DFT results

BiBr3 in Pnnm / r2SCAN+D4 / electron effective mass for density of states calculations: 2.40 mₑ / smallest vertical gap to the next band up among states near the conduction band edge: 0.00 eV / effective electron mass m_n* in the direction of lowest mass: 0.53 mₑ / electron effective mass in the heaviest direction: 2.66 mₑ / energy of the next band above the CBM at the same k-point, relative to the CBM: 0.13 eV / hole DOS mass: 2.14 mₑ
KZn₄AsTe₃ in P6₃mc, #186 / r²SCAN / average volume per atom: 27.2 Å³ per atom